Calculated properties

| crystal | space group | case | functional | result |
|---|---|---|---|---|
| tetragonal Al1 Co2 Nb2 Sb1 | I-42d | antimony-121 Mössbauer spectra | r2SCAN meta-GGA | Sb IS vs. InSb 3.04 mm/s; Sb quadrupole coupling constant -1.27 mm/s; Sb-site Vzz 2.90 ×10²¹ V/m²; asymmetry parameter of the electric field gradient at Sb 0.00 |
| RbAu3Tl4 | P4/mmm | - | r2SCAN meta-GGA | Rb-site Vzz 3.05 ×10²¹ V/m²; asymmetry parameter of the electric field gradient at Rb 0.00; magnitude of CQ(Rb) 9.84 MHz; highest nuclear quadrupole resonance frequency of rubidium 4.92 MHz; Tl-site Vzz -5.02 ×10²¹ V/m²; asymmetry parameter of the electric field gradient at Tl 0.83 |